Computed values

r2SCAN+D3(BJ) run on In4TeSe2S (Pm), neutral O interstitial, 32-atom cell finished: largest shift of a host atom = 0.515 Å